DFT results

F-terminated Si(100)-(2×1) (one F per dimer atom), etch step (*Si)2SnF2 → the surface without it + SnF2(g) (SnF2 leaving; once the site has reacted with 1 F2; Sn in place of the reacting Si atom), 1.18 nm² slab model by r²SCAN+rVV10 (remark: this method missed its lab check on barriers; a higher saddle may lie on the way; the product is barely a minimum; the saddle covers only a later part of the step; the saddle covers only part of the step; the saddle may be that of another motion) → reverse activation energy relative to the adsorbed products 0.00 eV
wurtzite AlN [P63mc, hexagonal], germanium–beryllium defect pair (GeAl–BeAl), charge +1, spin 1/2, about C1 symmetry, nucleus: Al with 4 N at 1.86 to 1.90 Å, 1.89 Å from the atom with the most spin by r²SCAN on HSE06 geometries → quadrupole coupling constant C_Q(²⁷Al) 4.53 MHz, Voronoi spin population of the atom -0.004 electrons
low-cristobalite SiO2(101) (single-silanol coverage: 4.9 nm⁻²), band of the C-H stretch of CH3 bonded to C (mixed with the antisymmetric C-H stretch of CH2 bonded to C and Zn; one mode per cell) at the reacting site after the step Hf-O-H* + ZnEt2 → Hf-O-ZnEt* + C2H6 (earlier: HfCl4 binds at O-H and loses Cl as HCl, then H2O replaces the grafted group's Cl with OH, releasing HCl (three times)), A_cell = 1.6 nm² by rev-vdW-DF2 (remark: not checked against measurements; the product may have lower forms) → IR intensity per cell from the dynamic dipole normal to the surface 0.0 km/mol
clean (001) surface of monoclinic WO3, ordered monolayer of the phosphonic acid C11H26NO3P (R-PO(OH)2 → RPO3H* + H*, R = 11-aminoundecyl, H* on a surface anion) by optB88-vdW on rev-vdW-DF2 geometries (remark: this kind of calculation missed its lab check; at one density or more, protons moved, so the layer isn't quite the equation's product) → preferred areal density based on per-molecule energy (1.84 versus 3.69) 3.69 molecules/nm²